formula	system	theory	remark	isotropic component of the ⁶⁹Ga hyperfine coupling tensor [MHz]	principal value of A(⁶⁹Ga) with the smallest magnitude [MHz]	⁶⁹Ga hyperfine tensor eigenvalue of second-largest magnitude [MHz]	largest-magnitude principal value of the ⁶⁹Ga hyperfine tensor [MHz]
Ga₂O₃ with an amorphous structure	Ga atom (neighbours O at 1.83, 1.87, 1.87 and 1.88 Å; nearest metal Ga at 2.97 Å; 4.08 Å from the defect) at an O vacancy with one H 3.4 Å away (charge 0; as H on metal; the missing O was bonded to 3 Ga; the metals nearest to the vacant site are Ga at 2.2 Å, Ga at 2.4 Å, Ga at 2.6 Å, Ga at 3.1 Å and Ga at 3.3 Å)	LAK on r2SCAN geometries	not checked against measurements; a learned potential made the glass; the isotropic part lacks core polarization; this form is never the stable one in HSE06	35.7	33.1	33.4	40.7
a-InGaZnO (In:Ga:Zn = 1:1:2)	Ga atom (neighbours O at 1.77, 1.82 and 1.92 Å; nearest metal In at 2.65 Å; 3.15 Å from the defect) with the most spin in its sphere at an O vacancy holding one H (charge 0; as H on metal; the missing O was bonded to 1 In and 2 Zn; nearest metals Zn at 1.7 Å, Zn at 2.0 Å, In at 2.3 Å, Zn at 3.0 Å and Zn at 3.1 Å)	HSE06 on r2SCAN geometries	not checked against measurements; a learned potential made the glass; this method's Ga and In couplings were 30 to 70% too small in two measured radicals; the isotropic part lacks core polarization; this form is never the stable one in HSE06	1240	1166	1171	1382
a-InGaZnO (In:Ga:Zn = 1:3:6)	Ga atom (neighbours O at 1.88, 1.90 and 1.90 Å; H at 2.13 Å; nearest metal Zn at 2.72 Å; 1.7 Å from the defect) with the most spin in its sphere at an O vacancy with one H 2.3 Å away (charge 0; as H on metal; the missing O was bonded to 1 Ga and 2 Zn; the metals nearest to the vacant site are Ga at 1.7 Å, Zn at 1.8 Å, Zn at 2.2 Å, Zn at 2.6 Å and Ga at 3.2 Å)	HSE06 on r2SCAN geometries	not checked against measurements; a learned potential made the glass; this method's Ga and In couplings were 30 to 70% too small in two measured radicals; the isotropic part lacks core polarization; this form is never the stable one in HSE06	2340	2273	2274	2474
amorphous Ga-Zn-O with Ga:Zn = 5:1	Ga atom (neighbours O at 1.78, 1.86, 1.89 and 1.95 Å; nearest metal Zn at 3.11 Å; 4.55 Å from the defect) at an O vacancy (charge +1; the missing O was bonded to 3 Ga; nearest metals Ga at 1.5 Å, Ga at 1.7 Å, Ga at 3.0 Å, Ga at 3.2 Å and Ga at 3.6 Å)	DFT (r2SCAN)	not checked against measurements; a learned potential made the glass; this method's Ga and In couplings were 30 to 70% too small in two measured radicals; the isotropic part lacks core polarization; this form is never the stable one in HSE06	26.9	24.9	25.1	30.8